compound & symmetry & theory & result \\
\hline
tetragonal LaCu$_2$BiO$_2$Se$_2$ & P4mm & AM05 & elastic constant C33 97.12 GPa; elastic constant C44 25.75 GPa; Poisson's ratio (Hill average) 0.322; longitudinal speed of sound in a polycrystal 3.975 km/s; transverse speed of sound in a polycrystal 2.037 km/s; elastic Debye temperature 263.1 K \\
tetragonal Ag$_4$Zn$_2$Al & I4/mmm & DFT-PBEsol & elastic constant C33 112.2 GPa; elastic constant C44 50.42 GPa; Poisson's ratio (Hill average) 0.362; longitudinal speed of sound in a polycrystal 4.138 km/s; transverse speed of sound in a polycrystal 1.925 km/s; elastic Debye temperature 251.8 K \\
tetragonal PtCdAgZn & P4mm & DFT-PBEsol & elastic constant C33 123.0 GPa; elastic constant C44 38.32 GPa; Drude plasma energy (mean over directions) 6.898 eV; Drude plasma energy (in the basal plane) 6.675 eV; Drude plasma energy (along c) 7.323 eV; resistivity times mean free path, ρλ (mean over directions) 10.67 10⁻¹⁶ Ω m² \\
tetragonal CdSnBi$_2$ & I-42d & DFT-PBEsol & elastic constant C33 47.25 GPa; elastic constant C44 16.48 GPa; Poisson's ratio (Hill average) 0.352; longitudinal speed of sound in a polycrystal 2.713 km/s; transverse speed of sound in a polycrystal 1.298 km/s; elastic Debye temperature 129.8 K \\
trigonal RuIr$_2$Si$_2$ & P-3m1 & hybrid DFT (HSE06) & elastic constant C33 317.7 GPa; elastic constant C44 156.6 GPa; Poisson's ratio (Hill average) 0.309; longitudinal speed of sound in a polycrystal 5.666 km/s; transverse speed of sound in a polycrystal 2.978 km/s; elastic Debye temperature 413.2 K \\
hexagonal SrPt$_2$Ga$_3$ & P6/mmm & DFT (r2SCAN) & elastic constant C33 219.8 GPa; elastic constant C44 36.91 GPa; Poisson's ratio (Hill average) 0.345; longitudinal speed of sound in a polycrystal 3.915 km/s; transverse speed of sound in a polycrystal 1.904 km/s; elastic Debye temperature 239.7 K \\
trigonal CsLiGeF$_6$ & P312 & HISS & elastic constant C33 51.26 GPa; elastic constant C44 12.10 GPa; Poisson's ratio (Hill average) 0.299; longitudinal speed of sound in a polycrystal 3.482 km/s; transverse speed of sound in a polycrystal 1.864 km/s; elastic Debye temperature 241.5 K \\
rhombohedral Zn$_3$In$_2$Se$_6$ & R3 & DFT (r2SCAN) & elastic constant C33 89.86 GPa; elastic constant C44 18.08 GPa; Poisson's ratio (Hill average) 0.281; longitudinal speed of sound in a polycrystal 3.709 km/s; transverse speed of sound in a polycrystal 2.046 km/s; elastic Debye temperature 230.0 K \\
trigonal Sr$_2$SCl$_2$ & P-3m1 & rev-vdW-DF2 & elastic constant C33 20.01 GPa; elastic constant C44 22.94 GPa; Poisson's ratio (Hill average) 0.284 \\
trigonal Lu$_3$TeS$_2$ & P-3m1 & DFT-PBEsol & elastic constant C33 135.7 GPa; elastic constant C44 71.17 GPa; Drude plasma energy (mean over directions) 4.265 eV; Drude plasma energy (in the basal plane) 4.605 eV; Drude plasma energy (along c) 3.487 eV; resistivity times mean free path, ρλ (mean over directions) 15.76 10⁻¹⁶ Ω m² \\
trigonal Ta$_3$MoAl$_2$C$_2$ & P3m1 & DFT-PBEsol & elastic constant C33 328.9 GPa; elastic constant C44 160.0 GPa; Poisson's ratio (Hill average) 0.237; longitudinal speed of sound in a polycrystal 5.914 km/s; transverse speed of sound in a polycrystal 3.472 km/s; elastic Debye temperature 477.0 K \\
hexagonal MgSc$_2$B$_6$ & P6/mmm & DFT-PBEsol & elastic constant C33 368.6 GPa; elastic constant C44 151.6 GPa; Poisson's ratio (Hill average) 0.132; longitudinal speed of sound in a polycrystal 11.15 km/s; transverse speed of sound in a polycrystal 7.263 km/s; elastic Debye temperature 1111 K \\
hexagonal ordered Ti$_{0.5}$Zr$_{0.5}$B$_2$ & P6/mmm & DFT (r2SCAN) & elastic constant C33 452.5 GPa; elastic constant C44 258.1 GPa; Poisson's ratio (Hill average) 0.124; longitudinal speed of sound in a polycrystal 10.43 km/s; transverse speed of sound in a polycrystal 6.833 km/s; elastic Debye temperature 1056 K \\
tetragonal K$_2$CsNbO$_4$ & I-4 & DFT-PBEsol & elastic constant C33 50.81 GPa; elastic constant C44 9.32 GPa; Poisson's ratio (Hill average) 0.370; longitudinal speed of sound in a polycrystal 3.620 km/s; transverse speed of sound in a polycrystal 1.642 km/s; elastic Debye temperature 193.8 K \\
Cs2Rb2BeP2 & R-3m & BEEF-vdW & elastic constant C33 28.54 GPa; elastic constant C44 3.65 GPa; Poisson's ratio (Hill average) 0.319; longitudinal speed of sound in a polycrystal 2.677 km/s; transverse speed of sound in a polycrystal 1.381 km/s; elastic Debye temperature 134.2 K \\
tetragonal SrCa$_2$LaIr & P4/mmm & DFT-PBEsol & elastic constant C33 107.9 GPa; elastic constant C44 16.96 GPa; Drude plasma energy (mean over directions) 3.028 eV; Drude plasma energy (in the basal plane) 2.985 eV; Drude plasma energy (along c) 3.111 eV; resistivity times mean free path, ρλ (mean over directions) 22.89 10⁻¹⁶ Ω m² \\
tetragonal LaFeIrSi$_2$ & I-4m2 & hybrid DFT (HSE06) & elastic constant C33 181.0 GPa; elastic constant C44 106.6 GPa; Poisson's ratio (Hill average) 0.205; longitudinal speed of sound in a polycrystal 5.590 km/s; transverse speed of sound in a polycrystal 3.404 km/s; elastic Debye temperature 436.5 K \\
Cd3Mg3S5Te & P3m1 & DFT-PBEsol & elastic constant C33 83.36 GPa; elastic constant C44 13.89 GPa; Poisson's ratio (Hill average) 0.363; longitudinal speed of sound in a polycrystal 4.431 km/s; transverse speed of sound in a polycrystal 2.054 km/s; elastic Debye temperature 235.5 K \\
trigonal SrBi$_2$O$_6$ & P-31m & DFT (r2SCAN) & elastic constant C33 82.03 GPa; elastic constant C44 37.17 GPa; Poisson's ratio (Hill average) 0.302; longitudinal speed of sound in a polycrystal 4.387 km/s; transverse speed of sound in a polycrystal 2.338 km/s; elastic Debye temperature 307.9 K \\
tetragonal EuPtSn$_2$Si & I4mm & DFT-PBEsol & elastic constant C33 130.3 GPa; elastic constant C44 33.85 GPa; largest spin moment on one atom 6.826 μB; Poisson's ratio (Hill average) 0.333; longitudinal speed of sound in a polycrystal 3.747 km/s; transverse speed of sound in a polycrystal 1.873 km/s \\
tetragonal LaCdGa$_2$Al & I-4m2 & DFT-PBEsol & elastic constant C33 121.4 GPa; elastic constant C44 39.86 GPa; Drude plasma energy (mean over directions) 4.009 eV; Drude plasma energy (in the basal plane) 3.779 eV; Drude plasma energy (along c) 4.433 eV; resistivity times mean free path, ρλ (mean over directions) 17.64 10⁻¹⁶ Ω m² \\
BaPtGaSn2 & I4mm & DFT-PBEsol & elastic constant C33 113.8 GPa; elastic constant C44 36.26 GPa; Drude plasma energy (mean over directions) 3.826 eV; Drude plasma energy (in the basal plane) 3.622 eV; Drude plasma energy (along c) 4.204 eV; resistivity times mean free path, ρλ (mean over directions) 23.62 10⁻¹⁶ Ω m² \\
LaIrGe2Si & I4mm & DFT-PBEsol & elastic constant C33 189.9 GPa; elastic constant C44 60.23 GPa; Drude plasma energy (mean over directions) 4.057 eV; Drude plasma energy (in the basal plane) 3.896 eV; Drude plasma energy (along c) 4.361 eV; resistivity times mean free path, ρλ (mean over directions) 19.01 10⁻¹⁶ Ω m² \\
tetragonal BaZn$_2$Al$_2$ & P4/mmm & hybrid DFT (HSE06) & elastic constant C33 88.34 GPa; elastic constant C44 53.32 GPa; Poisson's ratio (Hill average) 0.197; longitudinal speed of sound in a polycrystal 4.649 km/s; transverse speed of sound in a polycrystal 2.856 km/s; elastic Debye temperature 332.0 K \\
tetragonal Li$_2$InGaTe$_4$ & I-4 & DFT-PBEsol & elastic constant C33 39.99 GPa; elastic constant C44 16.37 GPa; highest zone-centre vibration of the computed cell 334.3 cm⁻¹; Poisson's ratio (Hill average) 0.319; longitudinal speed of sound in a polycrystal 2.993 km/s; transverse speed of sound in a polycrystal 1.543 km/s \\
hexagonal La$_2$InCuSi$_2$ & P-6m2 & hybrid DFT (HSE06) & elastic constant C33 105.1 GPa; elastic constant C44 51.64 GPa; Poisson's ratio (Hill average) 0.238; longitudinal speed of sound in a polycrystal 4.828 km/s; transverse speed of sound in a polycrystal 2.831 km/s; elastic Debye temperature 325.8 K \\
B2GaAl2N5 & I-4m2 & DFT-PBEsol & elastic constant C33 459.6 GPa; elastic constant C44 193.1 GPa; Poisson's ratio (Hill average) 0.236; Vickers hardness (empirical estimate) 24.13 GPa; longitudinal speed of sound in a polycrystal 10.57 km/s; transverse speed of sound in a polycrystal 6.215 km/s \\
tetragonal ScZr$_2$MgN & P4/mmm & DFT-PBEsol & elastic constant C33 205.0 GPa; elastic constant C44 82.04 GPa; Poisson's ratio (Hill average) 0.227; longitudinal speed of sound in a polycrystal 6.841 km/s; transverse speed of sound in a polycrystal 4.064 km/s; elastic Debye temperature 512.6 K \\
tetragonal YNi$_2$GeP & I4mm & DFT-PBEsol & elastic constant C33 233.7 GPa; elastic constant C44 91.07 GPa; Poisson's ratio (Hill average) 0.281; longitudinal speed of sound in a polycrystal 5.920 km/s; transverse speed of sound in a polycrystal 3.270 km/s; elastic Debye temperature 444.0 K \\
WCo3Si4 & R3 & hybrid DFT (HSE06) & elastic constant C33 404.9 GPa; elastic constant C44 100.3 GPa; Poisson's ratio (Hill average) 0.285; longitudinal speed of sound in a polycrystal 6.598 km/s; transverse speed of sound in a polycrystal 3.616 km/s; elastic Debye temperature 527.6 K \\
rhombohedral InAlO$_3$ & R3m & DFT-PBEsol & elastic constant C33 324.1 GPa; elastic constant C44 105.2 GPa; Poisson's ratio (Hill average) 0.304; longitudinal speed of sound in a polycrystal 7.390 km/s; transverse speed of sound in a polycrystal 3.920 km/s; elastic Debye temperature 587.7 K \\
tetragonal HfNi$_4$ & I4/m & DFT-PBEsol & elastic constant C33 247.8 GPa; elastic constant C44 92.79 GPa; Poisson's ratio (Hill average) 0.366; longitudinal speed of sound in a polycrystal 4.958 km/s; transverse speed of sound in a polycrystal 2.277 km/s; elastic Debye temperature 332.2 K \\